crystal	symmetry	functional	result	expt.
VFeAs2	P21/m	r²SCAN	magnetic moment 0.00 μB per atom	-
bixbyite In₂O₃	Ia3̄	evGW0 from r2SCAN	evGW0 direct band gap 3.00 eV	band gap = 2.6 eV